Calculated properties

r²SCAN gives an In atom (bonded to 5 O; 3.42 Å from the defect) at interstitial H (charge +1; as a hydroxyl; nearest metals Ga at 2.3 Å, Ga at 2.6 Å, In at 2.7 Å, Zn at 3.2 Å and In at 3.2 Å) in amorphous oxide with a metal composition of In:Ga:Zn = 4:1:1 (remark: not checked against measurements; a learned potential made the glass; without the cell's charged background, about 0.2 eV higher per unit of positive charge; with the core hole its sign may differ) an initial-state In 1s binding energy relative to the average for indium in the defect-free film of 0.23 eV and a defect-induced initial-state shift in the In 1s binding energy of the same atom of -0.02 eV.
r²SCAN predicts that an In atom (bonded to 4 O; to 5 O without the defect; 3.29 Å from the defect) at an O vacancy (charge +2; the missing O was bonded to 2 In and 1 Zn; nearest metals Zn at 2.3 Å, In at 2.5 Å, In at 2.9 Å, Zn at 3.2 Å and In at 3.2 Å) in indium zinc oxide (amorphous, 5 In per 1 Zn) (remark: not checked against measurements; a learned potential made the glass; without the cell's charged background, about 0.2 eV higher per unit of positive charge; with the core hole its sign may differ) has an initial-state In 1s binding energy relative to the average for indium in the defect-free film of 0.53 eV and a defect-induced initial-state shift in the In 1s binding energy of the same atom of 0.23 eV.